PW91 predicts that SrNbO2Se in No. 123 (remark: doubtful: it includes the strain energy of another functional's geometry) has a ΔHf of -2.12 eV per atom.